First-principles data

Crystal & Symmetry & Theory & Semilocal ionisation energy [eV] & Semilocal electron affinity [eV] \\
\hline
Ni6V2W2O17(0001) surface & No. 155 & r²SCAN+U+rVV10 & 9.39 & 7.47 \\